We ran DFT-HSE06 on the complex formed by an oxygen self-interstitial and a substitutional hafnium impurity at the aluminum site in corundum (aluminum oxide) (minimum-energy configuration at every charge state) (remark: the supercell may bias an open shell's anisotropy; not checked against measurements) and found that its thermodynamic transition level ε(+2/+1) relative to the valence band maximum at a hydrostatic volumetric strain of -1.5% is 0.536 eV, its thermodynamic transition level ε(+2/+1) relative to the valence band maximum at a hydrostatic volumetric strain of +1.5% is 0.572 eV, its Fermi level above EV at which the stable charge state changes between +2 and +1, with -2% biaxial strain in the (001) plane is 0.428 eV, its Fermi level above EV at which the stable charge state changes between +2 and +1, with +2% biaxial strain in the (001) plane is 0.475 eV, its defect level E(+2/+1) − Ev in the most stable orientation, uniaxially stressed along [100] to -1% strain is 0.437 eV and its defect level E(+2/+1) − Ev in the most stable orientation, uniaxially stressed along [100] to +1% strain is 0.436 eV.

When a substitutional vanadium impurity at the yttrium site in C-type yttria (minimum-energy configuration at every charge state) is calculated with DFT-HSE06 (remark: the supercell may bias an open shell's anisotropy; a doubtful electronic state; its two charges lie on unlike sites or axes; not checked against measurements), the thermodynamic transition level ε(+1/0) relative to the valence band maximum at a hydrostatic volumetric strain of -1.5% is 2.637 eV, the thermodynamic transition level ε(+1/0) relative to the valence band maximum at a hydrostatic volumetric strain of +1.5% is 2.580 eV, the thermodynamic transition level +1/0 above the valence band edge for -2% biaxial strain on (001), in the most stable defect orientation is 2.636 eV, the thermodynamic transition level +1/0 above the valence band edge for +2% biaxial strain on (001), in the most stable defect orientation is 2.553 eV, the defect level E(+1/0) − Ev in the most stable orientation, uniaxially stressed along [110] to -1% strain is 2.591 eV and the defect level E(+1/0) − Ev in the most stable orientation, uniaxially stressed along [110] to +1% strain is 2.584 eV.

When Sc on Si's site next to interstitial C in 4H-SiC [P63mc] (in its lowest form at each charge) is calculated with DFT-HSE06 (remark: not checked against measurements), the thermodynamic transition level ε(0/-1) relative to the valence band maximum at a hydrostatic volumetric strain of -1.5% is 2.040 eV, the thermodynamic transition level ε(0/-1) relative to the valence band maximum at a hydrostatic volumetric strain of +1.5% is 2.035 eV, the Fermi level above EV at which the stable charge state changes between 0 and -1, with -2% biaxial strain in the (001) plane is 1.832 eV, the Fermi level above EV at which the stable charge state changes between 0 and -1, with +2% biaxial strain in the (001) plane is 2.039 eV, the defect level E(0/-1) − Ev in the most stable orientation, uniaxially stressed along [100] to -1% strain is 1.950 eV and the defect level E(0/-1) − Ev in the most stable orientation, uniaxially stressed along [100] to +1% strain is 2.024 eV.

When Nb on Ga's site in zinc-blende GaAs [F-43m] (in its lowest form at each charge) is calculated with DFT-HSE06, the thermodynamic transition level ε(+1/0) relative to the valence band maximum at a hydrostatic volumetric strain of -1.5% is 0.266 eV, the thermodynamic transition level ε(+1/0) relative to the valence band maximum at a hydrostatic volumetric strain of +1.5% is 0.274 eV, the thermodynamic transition level +1/0 above the valence band edge for -2% biaxial strain on (001), in the most stable defect orientation is 0.230 eV, the thermodynamic transition level +1/0 above the valence band edge for +2% biaxial strain on (001), in the most stable defect orientation is 0.167 eV, the defect level E(+1/0) − Ev in the most stable orientation, uniaxially stressed along [110] to -1% strain is 0.221 eV and the defect level E(+1/0) − Ev in the most stable orientation, uniaxially stressed along [110] to +1% strain is 0.244 eV.

We ran DFT-HSE06 on the complex formed by a substitutional yttrium impurity at the zirconium site and a substitutional magnesium impurity at the zirconium site in m-zirconium dioxide (minimum-energy configuration at every charge state) (remark: the supercell may bias an open shell's anisotropy; its two charges lie on unlike sites or axes; not checked against measurements) and found that its thermodynamic transition level ε(0/-1) relative to the valence band maximum at a hydrostatic volumetric strain of -1.5% is 1.120 eV, its thermodynamic transition level ε(0/-1) relative to the valence band maximum at a hydrostatic volumetric strain of +1.5% is 1.147 eV, its Fermi level above EV at which the stable charge state changes between 0 and -1, with -2% biaxial strain in the (001) plane is 1.282 eV, its Fermi level above EV at which the stable charge state changes between 0 and -1, with +2% biaxial strain in the (001) plane is 1.031 eV, its ε(0/-1) − E_VBM under [100] uniaxial stress at -1% strain is 1.178 eV and its ε(0/-1) − E_VBM under [100] uniaxial stress at +1% strain is 1.067 eV.

When the complex formed by an arsenic vacancy and a substitutional silicon impurity at the aluminum site in zincblende aluminum arsenide [F-43m, cubic] (minimum-energy configuration at every charge state) is calculated with DFT-HSE06 (remark: the pair may not be bound; not checked against measurements), the thermodynamic transition level ε(+2/0) relative to the valence band maximum at a hydrostatic volumetric strain of -1.5% is 0.831 eV, the thermodynamic transition level ε(+2/0) relative to the valence band maximum at a hydrostatic volumetric strain of +1.5% is 1.001 eV, the thermodynamic transition level +2/0 above the valence band edge for +2% biaxial strain on (001), in the most stable defect orientation is 0.898 eV and the defect level E(+2/0) − Ev in the most stable orientation, uniaxially stressed along [110] to +1% strain is 0.887 eV.

We ran DFT-HSE06 on a silicon–oxygen divacancy in low quartz (silica) (minimum-energy configuration at every charge state) (remark: the supercell may bias an open shell's anisotropy; depends on the cell's size; not checked against measurements) and found that its thermodynamic transition level ε(0/-1) relative to the valence band maximum at a hydrostatic volumetric strain of -1.5% is 3.739 eV and its defect level E(0/-1) − Ev in the most stable orientation, uniaxially stressed along [100] to -1% strain is 3.716 eV.

We ran DFT-HSE06 on the complex formed by a substitutional silicon impurity at the boron site and a substitutional carbon impurity at the boron site in boron nitride [F-43m, cubic] (minimum-energy configuration at every charge state) (remark: the pair may not be bound; not checked against measurements) and found that its thermodynamic transition level ε(+2/0) relative to the valence band maximum at a hydrostatic volumetric strain of -1.5% is 3.852 eV, its thermodynamic transition level ε(+2/0) relative to the valence band maximum at a hydrostatic volumetric strain of +1.5% is 3.773 eV, its thermodynamic transition level +2/0 above the valence band edge for -2% biaxial strain on (001), in the most stable defect orientation is 3.735 eV, its thermodynamic transition level +2/0 above the valence band edge for +2% biaxial strain on (001), in the most stable defect orientation is 3.528 eV, its defect level E(+2/0) − Ev in the most stable orientation, uniaxially stressed along [110] to -1% strain is 3.738 eV and its defect level E(+2/0) − Ev in the most stable orientation, uniaxially stressed along [110] to +1% strain is 3.688 eV.

We ran DFT-HSE06 on Be on C's site next to N on C's site in C [Fd-3m] (in its lowest form at each charge) and found that its thermodynamic transition level ε(0/-1) relative to the valence band maximum at a hydrostatic volumetric strain of -1.5% is 1.236 eV, its thermodynamic transition level ε(0/-1) relative to the valence band maximum at a hydrostatic volumetric strain of +1.5% is 1.255 eV, its thermodynamic transition level 0/-1 above the valence band edge for -2% biaxial strain on (001), in the most stable defect orientation is 1.199 eV, its thermodynamic transition level 0/-1 above the valence band edge for +2% biaxial strain on (001), in the most stable defect orientation is 1.110 eV, its defect level E(0/-1) − Ev in the most stable orientation, uniaxially stressed along [110] to -1% strain is 1.240 eV and its defect level E(0/-1) − Ev in the most stable orientation, uniaxially stressed along [110] to +1% strain is 1.219 eV.

When a substitutional manganese impurity at the indium site in zincblende indium phosphide (minimum-energy configuration at every charge state) is calculated with DFT-HSE06, the thermodynamic transition level ε(0/-1) relative to the valence band maximum at a hydrostatic volumetric strain of -1.5% is 0.129 eV, the thermodynamic transition level ε(0/-1) relative to the valence band maximum at a hydrostatic volumetric strain of +1.5% is 0.115 eV, the thermodynamic transition level 0/-1 above the valence band edge for -2% biaxial strain on (001), in the most stable defect orientation is 0.126 eV, the thermodynamic transition level 0/-1 above the valence band edge for +2% biaxial strain on (001), in the most stable defect orientation is 0.082 eV, the defect level E(0/-1) − Ev in the most stable orientation, uniaxially stressed along [110] to -1% strain is 0.118 eV and the defect level E(0/-1) − Ev in the most stable orientation, uniaxially stressed along [110] to +1% strain is 0.110 eV.

When the complex formed by a substitutional nitrogen impurity at the oxygen site and a substitutional nitrogen impurity at the oxygen site in hafnon (hafnium silicate) (minimum-energy configuration at every charge state) is calculated with DFT-HSE06 (remark: the pair may not be bound; its two charges lie on unlike sites or axes; not checked against measurements), the thermodynamic transition level ε(0/-2) relative to the valence band maximum at a hydrostatic volumetric strain of -1.5% is 3.511 eV, the thermodynamic transition level ε(0/-2) relative to the valence band maximum at a hydrostatic volumetric strain of +1.5% is 3.391 eV, the Fermi level above EV at which the stable charge state changes between 0 and -2, with -2% biaxial strain in the (001) plane is 3.592 eV, the Fermi level above EV at which the stable charge state changes between 0 and -2, with +2% biaxial strain in the (001) plane is 3.321 eV, the defect level E(0/-2) − Ev in the most stable orientation, uniaxially stressed along [100] to -1% strain is 3.495 eV and the defect level E(0/-2) − Ev in the most stable orientation, uniaxially stressed along [100] to +1% strain is 3.430 eV.

When the complex formed by a substitutional selenium atom and a substitutional antimony atom in diamond cubic silicon [Fd-3m, cubic] (minimum-energy configuration at every charge state) is calculated with DFT-HSE06 (remark: the pair may not be bound; a charge isn't stable at this strain), the thermodynamic transition level ε(+2/+1) relative to the valence band maximum at a hydrostatic volumetric strain of -1.5% is -0.016 eV, the thermodynamic transition level +2/+1 above the valence band edge for -2% biaxial strain on (001), in the most stable defect orientation is -0.130 eV, the thermodynamic transition level +2/+1 above the valence band edge for +2% biaxial strain on (001), in the most stable defect orientation is -0.122 eV, the defect level E(+2/+1) − Ev in the most stable orientation, uniaxially stressed along [110] to -1% strain is -0.087 eV and the defect level E(+2/+1) − Ev in the most stable orientation, uniaxially stressed along [110] to +1% strain is -0.032 eV.

We ran DFT-HSE06 on the complex formed by a substitutional zinc impurity at the gallium site and a substitutional tin impurity at the gallium site in beta-gallium(III) oxide [C2/m, monoclinic] (minimum-energy configuration at every charge state) (remark: the pair may not be bound; the supercell may bias an open shell's anisotropy; its two charges lie on unlike sites or axes; not checked against measurements) and found that its thermodynamic transition level ε(+2/+1) relative to the valence band maximum at a hydrostatic volumetric strain of -1.5% is 0.314 eV, its thermodynamic transition level ε(+2/+1) relative to the valence band maximum at a hydrostatic volumetric strain of +1.5% is 0.392 eV, its Fermi level above EV at which the stable charge state changes between +2 and +1, with -2% biaxial strain in the (001) plane is 0.212 eV, its ε(+2/+1) − E_VBM under [100] uniaxial stress at -1% strain is 0.310 eV and its ε(+2/+1) − E_VBM under [100] uniaxial stress at +1% strain is 0.396 eV.

We ran DFT-HSE06 on the complex formed by a substitutional scandium impurity at the aluminum site and a substitutional boron impurity at the aluminum site in wurtzite aluminum nitride (minimum-energy configuration at every charge state) (remark: not checked against measurements) and found that its thermodynamic transition level ε(0/-1) relative to the valence band maximum at a hydrostatic volumetric strain of -1.5% is 5.527 eV, its thermodynamic transition level ε(0/-1) relative to the valence band maximum at a hydrostatic volumetric strain of +1.5% is 5.445 eV, its Fermi level above EV at which the stable charge state changes between 0 and -1, with -2% biaxial strain in the (001) plane is 5.795 eV, its Fermi level above EV at which the stable charge state changes between 0 and -1, with +2% biaxial strain in the (001) plane is 5.148 eV, its defect level E(0/-1) − Ev in the most stable orientation, uniaxially stressed along [100] to -1% strain is 5.539 eV and its defect level E(0/-1) − Ev in the most stable orientation, uniaxially stressed along [100] to +1% strain is 5.417 eV.

We ran DFT-HSE06 on Cr on Al's site in rhombohedral LaAlO3 [R-3c] (in its lowest form at each charge) (remark: rough, as the host's stress is far from linear; the supercell may bias an open shell's anisotropy; not checked against measurements) and found that its thermodynamic transition level ε(+2/+1) relative to the valence band maximum at a hydrostatic volumetric strain of -1.5% is 0.461 eV, its thermodynamic transition level ε(+2/+1) relative to the valence band maximum at a hydrostatic volumetric strain of +1.5% is 0.447 eV, its Fermi level above EV at which the stable charge state changes between +2 and +1, with +2% biaxial strain in the (001) plane is 0.350 eV, its defect level E(+2/+1) − Ev in the most stable orientation, uniaxially stressed along [100] to -1% strain is 0.376 eV and its defect level E(+2/+1) − Ev in the most stable orientation, uniaxially stressed along [100] to +1% strain is 0.425 eV.

We ran DFT-HSE06 on a substitutional niobium impurity at the gallium site in CuAu-I ordered In0.5Ga0.5As (ordered alloy, ground-state structure in each charge state) (remark: not checked against measurements) and found that its thermodynamic transition level ε(+1/0) relative to the valence band maximum at a hydrostatic volumetric strain of -1.5% is 0.399 eV, its thermodynamic transition level ε(+1/0) relative to the valence band maximum at a hydrostatic volumetric strain of +1.5% is 0.403 eV, its Fermi level above EV at which the stable charge state changes between +1 and 0, with -2% biaxial strain in the (001) plane is 0.316 eV, its Fermi level above EV at which the stable charge state changes between +1 and 0, with +2% biaxial strain in the (001) plane is 0.442 eV, its ε(+1/0) − E_VBM at -1% strain, tetragonal cell under uniaxial stress along [100] is 0.342 eV and its ε(+1/0) − E_VBM at +1% strain, tetragonal cell under uniaxial stress along [100] is 0.385 eV.

We ran DFT-HSE06 on Sr on Hf's site next to Ti on Hf's site in HfO2 [Pca21] (in its lowest form at each charge) (remark: the pair may not be bound; the supercell may bias an open shell's anisotropy; its two charges lie on unlike sites or axes; not checked against measurements) and found that its thermodynamic transition level ε(-2/-3) relative to the valence band maximum at a hydrostatic volumetric strain of -1.5% is 4.250 eV, its thermodynamic transition level ε(-2/-3) relative to the valence band maximum at a hydrostatic volumetric strain of +1.5% is 4.090 eV, its Fermi level above EV at which the stable charge state changes between -2 and -3, with -2% biaxial strain in the (001) plane is 4.264 eV, its Fermi level above EV at which the stable charge state changes between -2 and -3, with +2% biaxial strain in the (001) plane is 4.114 eV, its ε(-2/-3) − E_VBM under [100] uniaxial stress at -1% strain is 4.155 eV and its ε(-2/-3) − E_VBM under [100] uniaxial stress at +1% strain is 4.173 eV.

We ran DFT-HSE06 on N on O's site next to N on O's site in Cu2O [Pn-3m] (in its lowest form at each charge) (remark: the spin is unsure; the supercell may bias an open shell's anisotropy; not checked against measurements) and found that its thermodynamic transition level ε(+1/0) relative to the valence band maximum at a hydrostatic volumetric strain of -1.5% is 0.098 eV, its thermodynamic transition level ε(+1/0) relative to the valence band maximum at a hydrostatic volumetric strain of +1.5% is 0.102 eV, its thermodynamic transition level +1/0 above the valence band edge for -2% biaxial strain on (001), in the most stable defect orientation is 0.085 eV, its thermodynamic transition level +1/0 above the valence band edge for +2% biaxial strain on (001), in the most stable defect orientation is 0.054 eV, its defect level E(+1/0) − Ev in the most stable orientation, uniaxially stressed along [110] to -1% strain is 0.084 eV and its defect level E(+1/0) − Ev in the most stable orientation, uniaxially stressed along [110] to +1% strain is 0.090 eV.

We ran DFT-HSE06 on the complex formed by a substitutional sodium impurity at the magnesium site and a substitutional gallium impurity at the magnesium site in B1 magnesium oxide (minimum-energy configuration at every charge state) (remark: the pair may not be bound; not checked against measurements) and found that its thermodynamic transition level ε(0/-2) relative to the valence band maximum at a hydrostatic volumetric strain of -1.5% is 6.198 eV, its thermodynamic transition level ε(0/-2) relative to the valence band maximum at a hydrostatic volumetric strain of +1.5% is 5.915 eV, its thermodynamic transition level 0/-2 above the valence band edge for -2% biaxial strain on (001), in the most stable defect orientation is 6.274 eV, its thermodynamic transition level 0/-2 above the valence band edge for +2% biaxial strain on (001), in the most stable defect orientation is 5.781 eV, its defect level E(0/-2) − Ev in the most stable orientation, uniaxially stressed along [110] to -1% strain is 6.080 eV and its defect level E(0/-2) − Ev in the most stable orientation, uniaxially stressed along [110] to +1% strain is 5.942 eV.

We ran DFT-HSE06 on the complex formed by a substitutional phosphorus impurity at the silicon site and a substitutional boron impurity at the silicon site in disilicon dinitride oxide [Cmc21, orthorhombic] (minimum-energy configuration at every charge state) (remark: the supercell may bias an open shell's anisotropy; its two charges lie on unlike sites or axes; not checked against measurements) and found that its thermodynamic transition level ε(+1/0) relative to the valence band maximum at a hydrostatic volumetric strain of -1.5% is 0.353 eV, its thermodynamic transition level ε(+1/0) relative to the valence band maximum at a hydrostatic volumetric strain of +1.5% is 0.104 eV, its ε(+1/0) − E_VBM under [100] uniaxial stress at -1% strain is 0.412 eV and its ε(+1/0) − E_VBM under [100] uniaxial stress at +1% strain is 0.029 eV.

When a sulfur-vacancy complex in diamond-cubic germanium [Fd-3m, cubic] (minimum-energy configuration at every charge state) is calculated with DFT-HSE06 (remark: the spin is unsure), the thermodynamic transition level ε(0/-1) relative to the valence band maximum at a hydrostatic volumetric strain of -1.5% is 0.301 eV, the thermodynamic transition level ε(0/-1) relative to the valence band maximum at a hydrostatic volumetric strain of +1.5% is 0.322 eV, the thermodynamic transition level 0/-1 above the valence band edge for -2% biaxial strain on (001), in the most stable defect orientation is 0.107 eV, the thermodynamic transition level 0/-1 above the valence band edge for +2% biaxial strain on (001), in the most stable defect orientation is 0.100 eV, the defect level E(0/-1) − Ev in the most stable orientation, uniaxially stressed along [110] to -1% strain is 0.196 eV and the defect level E(0/-1) − Ev in the most stable orientation, uniaxially stressed along [110] to +1% strain is 0.273 eV.

When the complex formed by an oxygen vacancy and a substitutional yttrium impurity at the zirconium site in zirconium silicate [I41/amd, tetragonal] (minimum-energy configuration at every charge state) is calculated with DFT-HSE06 (remark: not checked against measurements), the thermodynamic transition level ε(+1/-1) relative to the valence band maximum at a hydrostatic volumetric strain of -1.5% is 3.629 eV, the thermodynamic transition level ε(+1/-1) relative to the valence band maximum at a hydrostatic volumetric strain of +1.5% is 3.702 eV, the Fermi level above EV at which the stable charge state changes between +1 and -1, with -2% biaxial strain in the (001) plane is 3.633 eV, the Fermi level above EV at which the stable charge state changes between +1 and -1, with +2% biaxial strain in the (001) plane is 3.682 eV, the defect level E(+1/-1) − Ev in the most stable orientation, uniaxially stressed along [100] to -1% strain is 3.677 eV and the defect level E(+1/-1) − Ev in the most stable orientation, uniaxially stressed along [100] to +1% strain is 3.697 eV.

When Li on Be's site next to Li on Be's site in wurtzite BeO [P63mc] (in its lowest form at each charge) is calculated with DFT-HSE06 (remark: its two charges lie on unlike sites or axes; not checked against measurements), the thermodynamic transition level ε(0/-1) relative to the valence band maximum at a hydrostatic volumetric strain of -1.5% is 0.919 eV, the thermodynamic transition level ε(0/-1) relative to the valence band maximum at a hydrostatic volumetric strain of +1.5% is 0.981 eV, the Fermi level above EV at which the stable charge state changes between 0 and -1, with -2% biaxial strain in the (001) plane is 1.130 eV, the Fermi level above EV at which the stable charge state changes between 0 and -1, with +2% biaxial strain in the (001) plane is 0.709 eV, the defect level E(0/-1) − Ev in the most stable orientation, uniaxially stressed along [100] to -1% strain is 1.098 eV and the defect level E(0/-1) − Ev in the most stable orientation, uniaxially stressed along [100] to +1% strain is 0.971 eV.

When a substitutional niobium impurity at the gallium site in hexagonal gallium nitride (minimum-energy configuration at every charge state) is calculated with DFT-HSE06 (remark: not checked against measurements), the thermodynamic transition level ε(+1/0) relative to the valence band maximum at a hydrostatic volumetric strain of -1.5% is 3.056 eV, the thermodynamic transition level ε(+1/0) relative to the valence band maximum at a hydrostatic volumetric strain of +1.5% is 3.020 eV, the Fermi level above EV at which the stable charge state changes between +1 and 0, with -2% biaxial strain in the (001) plane is 3.037 eV, the Fermi level above EV at which the stable charge state changes between +1 and 0, with +2% biaxial strain in the (001) plane is 2.904 eV, the defect level E(+1/0) − Ev in the most stable orientation, uniaxially stressed along [100] to -1% strain is 3.018 eV and the defect level E(+1/0) − Ev in the most stable orientation, uniaxially stressed along [100] to +1% strain is 3.018 eV.